First-principles data

ScAl3C3 [No. 194]
functional: r2SCAN
remark: doubtful: the gap is so narrow that the bands may be inverted
orientationally averaged effective hole mass (harmonic average): 0.328 m_e